amorphous SiO2 with 4.1 OH per nm², CF3C2H4SH adsorbed, 1.45 nm² cell, gas at 10 Pa; transition-state theory on optB88-vdW//r2SCAN+rVV10 (remark: not checked against measurements; one patch of a glass that a learned potential made; the slab has a lower form); log10 of the equilibrium fractional coverage by the intact molecule, ignoring reactions (250 °C) -4.9
W (110), bare, trimethylaluminium adsorbed on a full inhibitor layer of (dimethylamino)trimethylsilane (bound by SiMe3(NMe2) → SiC5H14N* + ½ H2; 2.0 per nm²), less one molecule per cell,, lateral cell area 1.48 nm², under 10 Pa of gas; transition-state theory on optB88-vdW//r2SCAN+rVV10 (remark: not checked against measurements; with estimated vibrations); log10 of the equilibrium fractional coverage by the intact molecule, ignoring reactions (250 °C) 0.0
non-crystalline Si3N4 with 4.3 surface NH2 and 4.3 surface NH per square nanometer, dichlorobis(cyclopentadienyl)hafnium adsorbed on a full inhibitor layer of acetylacetone (enol) (bound by Hacac + NH2* → C5H7O2* + NH3; 3.4 per nm²), less one molecule per cell,, lateral cell area 1.16 nm², under 10 Pa of gas; transition-state theory on r2SCAN+rVV10 (remark: not checked against measurements; one patch of a glass that a learned potential made; the slab has a lower form; with estimated vibrations); log10 of the equilibrium fractional coverage by the intact molecule, ignoring reactions (250 °C) -5.4